[PW6B95-D3(BJ)//ωB97X-D3(BJ)] gaseous RuO(HCOO)F3: relative energy of the triplet state (singlet taken as zero) = 30.6 kJ mol⁻¹
[ωB97M-V//ωB97X-D3(BJ)] gaseous Ni(C2H5)Cl: relative energy of the triplet state (singlet taken as zero) = 4.6 kJ mol⁻¹
[ωB97M-V//ωB97X-D3(BJ)] gaseous Mo(N(CH3)2)3(CH3) (remark: a ground state's spin is unsure): relative energy of the triplet state (singlet taken as zero) = 3.3 kJ mol⁻¹
[PBE0-D3(BJ)//ωB97X-D3(BJ)] gaseous Ru(OH)Cl3: relative energy of the triplet state (singlet taken as zero) = 21.4 kJ mol⁻¹
[ωB97M-V//ωB97X-D3(BJ)] gaseous PtO(CH3)2(CO): relative energy of the triplet state (singlet taken as zero) = 42.8 kJ mol⁻¹